r2SCAN+rVV10 predicts that a cobalt-for-silicon substitution (Co_Si) in pyrite-type SiN₂ (1 in 16) has a net spin moment of the cell of 1 μB and a largest spin moment on one atom of 0.799 μB.